DFT results

Calculations on the gas-phase reaction CH3CH2SH + Si(OCH3)(OSiH3)3 → CH3OH + Si(OSiH3)3(SCH2CH3) (second reactant: a molecular model of a methoxy group; surface modeled: silica) with transition-state theory with Eckart tunneling on ωB97M-V//ωB97X-D3(BJ) (remark: not checked against measurements) yield a log10 of the high-pressure-limit rate constant (cm³ molecule⁻¹ s⁻¹) at 100 °C of -34.8, a log10 of the high-pressure-limit rate constant (cm³ molecule⁻¹ s⁻¹) at 200 °C of -31.0, a log10 of the high-pressure-limit rate constant (cm³ molecule⁻¹ s⁻¹) at 300 °C of -28.5 and a log10 of the high-pressure-limit rate constant (cm³ molecule⁻¹ s⁻¹) at 400 °C of -26.7.

With transition-state theory with Eckart tunneling on CCSD(T)//ωB97X-D3(BJ), we obtain for the gas-phase oxidative addition Co(CH2CHCH2)(CO)2 + H2O → CoH(CH2CHCH2)(OH)(CO)2 (remark: the same calculation in ωB97M-V missed its lab check on rates; a large T1 diagnostic; may be far slower at low pressure; its basis overbinds saddles with such heavy atoms, so the barrier is probably too low) a log10 of the high-pressure-limit rate constant (cm³ molecule⁻¹ s⁻¹) at 100 °C of -32.3, a log10 of the high-pressure-limit rate constant (cm³ molecule⁻¹ s⁻¹) at 200 °C of -28.3, a log10 of the high-pressure-limit rate constant (cm³ molecule⁻¹ s⁻¹) at 300 °C of -25.7 and a log10 of the high-pressure-limit rate constant (cm³ molecule⁻¹ s⁻¹) at 400 °C of -23.8.

Calculations on the gas-phase reaction Si(CH3)3(NHSi(CH3)3) + B(OH)(OSiH3)2 → Si(CH3)3(OB(OSiH3)2) + Si(CH3)3(NH2) (second reactant: a molecular model of boron's hydroxyl; surface modeled: silica) with transition-state theory with Eckart tunneling on ωB97M-V//ωB97X-D3(BJ) (remark: not checked against measurements) yield a log10 of the high-pressure-limit rate constant (cm³ molecule⁻¹ s⁻¹) at 100 °C of -27.2, a log10 of the high-pressure-limit rate constant (cm³ molecule⁻¹ s⁻¹) at 200 °C of -25.0, a log10 of the high-pressure-limit rate constant (cm³ molecule⁻¹ s⁻¹) at 300 °C of -23.6 and a log10 of the high-pressure-limit rate constant (cm³ molecule⁻¹ s⁻¹) at 400 °C of -22.6.

Calculations on the gas-phase abstraction Co(acac)2 + H → Co(CH3C(O)CHC(CH2)O)(acac) + H2 (acac: acetylacetonate) with transition-state theory with Eckart tunneling on r2SCAN-D4//ωB97X-D3(BJ) (remark: not checked against measurements) yield a log10 of the high-pressure-limit rate constant (cm³ molecule⁻¹ s⁻¹) at 100 °C of -10.5, a log10 of the high-pressure-limit rate constant (cm³ molecule⁻¹ s⁻¹) at 200 °C of -10.5, a log10 of the high-pressure-limit rate constant (cm³ molecule⁻¹ s⁻¹) at 300 °C of -10.4 and a log10 of the high-pressure-limit rate constant (cm³ molecule⁻¹ s⁻¹) at 400 °C of -10.3.

With transition-state theory with Eckart tunneling on PW6B95-D3(BJ)//ωB97X-D3(BJ), we obtain for the oxidative addition reaction PtCl₂(CO) + CH₃CH₂I → Pt(C₂H₅)Cl₂I(CO) in the gas phase (remark: the same calculation in ωB97M-V missed its lab check on rates; may be far slower at low pressure; the pair may be trapped as a complex; backside and radical paths weren't searched) a log10 of the high-pressure-limit rate constant (cm³ molecule⁻¹ s⁻¹) at 100 °C of -15.3, a log10 of the high-pressure-limit rate constant (cm³ molecule⁻¹ s⁻¹) at 200 °C of -15.2, a log10 of the high-pressure-limit rate constant (cm³ molecule⁻¹ s⁻¹) at 300 °C of -15.2 and a log10 of the high-pressure-limit rate constant (cm³ molecule⁻¹ s⁻¹) at 400 °C of -15.1.

Calculations on the addition MoO₂I₂(g) + HI(g) → MoO(OH)I₃(g) with transition-state theory with Eckart tunneling on r2SCAN-D4//ωB97X-D3(BJ) (remark: not checked against measurements; part of the path wasn't followed, so the barrier may be higher; may be far slower at low pressure) yield a log10 of the high-pressure-limit rate constant (cm³ molecule⁻¹ s⁻¹) at 100 °C of -19.6, a log10 of the high-pressure-limit rate constant (cm³ molecule⁻¹ s⁻¹) at 200 °C of -18.5, a log10 of the high-pressure-limit rate constant (cm³ molecule⁻¹ s⁻¹) at 300 °C of -17.7 and a log10 of the high-pressure-limit rate constant (cm³ molecule⁻¹ s⁻¹) at 400 °C of -17.1.

Calculations on the gas-phase silylation Ni(tmeda)Cl2 + Si2H6 → Ni(tmeda)(SiH3)Cl + SiH3Cl (tmeda: tetramethylethylenediamine) with transition-state theory with Eckart tunneling on r2SCAN-D4//ωB97X-D3(BJ) (remark: not checked against measurements; needs a change of spin, so may be far slower) yield a log10 k (k in cm³ molecule⁻¹ s⁻¹, 100 °C, singlet path, high-pressure limit) of -26.7, a log10 k (k in cm³ molecule⁻¹ s⁻¹, 200 °C, singlet path, high-pressure limit) of -24.4, a log10 k (k in cm³ molecule⁻¹ s⁻¹, 300 °C, singlet path, high-pressure limit) of -22.9 and a log10 k (k in cm³ molecule⁻¹ s⁻¹, 400 °C, singlet path, high-pressure limit) of -21.8.

With transition-state theory with Eckart tunneling on ωB97M-V//ωB97X-D3(BJ), we obtain for the gas-phase protolysis Ru(dmpd)2 + HCl → Ru(dmpd)Cl + Hdmpd (Hdmpd: 2,4-dimethyl-1,3-pentadiene, dmpd: 2,4-dimethylpentadienyl) (remark: this method missed its lab check on rates) a log10 of the high-pressure-limit rate constant (cm³ molecule⁻¹ s⁻¹) at 100 °C of -19.9, a log10 of the high-pressure-limit rate constant (cm³ molecule⁻¹ s⁻¹) at 200 °C of -18.5, a log10 of the high-pressure-limit rate constant (cm³ molecule⁻¹ s⁻¹) at 300 °C of -17.5 and a log10 of the high-pressure-limit rate constant (cm³ molecule⁻¹ s⁻¹) at 400 °C of -16.9.

Calculations on the gas-phase abstraction GeCl4 + H → GeCl3 + HCl with transition-state theory with Eckart tunneling on CCSD(T)//ωB97X-D3(BJ) (remark: this method's rates of abstraction were about tenfold off measurements; its basis overbinds saddles with such heavy atoms, so the barrier is probably too low) yield a log10 of the high-pressure-limit rate constant (cm³ molecule⁻¹ s⁻¹) at 100 °C of -16.7, a log10 of the high-pressure-limit rate constant (cm³ molecule⁻¹ s⁻¹) at 200 °C of -15.3, a log10 of the high-pressure-limit rate constant (cm³ molecule⁻¹ s⁻¹) at 300 °C of -14.3 and a log10 of the high-pressure-limit rate constant (cm³ molecule⁻¹ s⁻¹) at 400 °C of -13.6.

With transition-state theory with Eckart tunneling on r2SCAN-D4//ωB97X-D3(BJ), we obtain for gas-phase ligand exchange between SiBr₄ and Si₂H₆ to form SiHBr₃ and SiH₃SiH₂Br (remark: not checked against measurements) a log10 of the high-pressure-limit rate constant (cm³ molecule⁻¹ s⁻¹) at 100 °C of -37.1, a log10 of the high-pressure-limit rate constant (cm³ molecule⁻¹ s⁻¹) at 200 °C of -32.3, a log10 of the high-pressure-limit rate constant (cm³ molecule⁻¹ s⁻¹) at 300 °C of -29.1 and a log10 of the high-pressure-limit rate constant (cm³ molecule⁻¹ s⁻¹) at 400 °C of -26.8.

Calculations on the gas-phase silylation MoO2Br2 + SiH2Cl2 → MoO2(SiHCl2)Br + HBr with transition-state theory with Eckart tunneling on PBE0-D3(BJ)//ωB97X-D3(BJ) (remark: not checked against measurements) yield a log10 of the high-pressure-limit rate constant (cm³ molecule⁻¹ s⁻¹) at 100 °C of -35.4, a log10 of the high-pressure-limit rate constant (cm³ molecule⁻¹ s⁻¹) at 200 °C of -30.9, a log10 of the high-pressure-limit rate constant (cm³ molecule⁻¹ s⁻¹) at 300 °C of -28.0 and a log10 of the high-pressure-limit rate constant (cm³ molecule⁻¹ s⁻¹) at 400 °C of -25.9.

With transition-state theory with Eckart tunneling on CCSD(T)//ωB97X-D3(BJ), we obtain for the gas-phase reaction HF + Si(NH2)(OSiH3)3 → NH3 + SiF(OSiH3)3 (second reactant: a molecular model of an amino group on oxide; surface modeled: silicon oxynitride) (remark: not checked against measurements; overstated, as the saddle lies below the reactants) a log10 of the high-pressure-limit rate constant (cm³ molecule⁻¹ s⁻¹) at 100 °C of -18.3, a log10 of the high-pressure-limit rate constant (cm³ molecule⁻¹ s⁻¹) at 200 °C of -17.5, a log10 of the high-pressure-limit rate constant (cm³ molecule⁻¹ s⁻¹) at 300 °C of -17.0 and a log10 of the high-pressure-limit rate constant (cm³ molecule⁻¹ s⁻¹) at 400 °C of -16.6.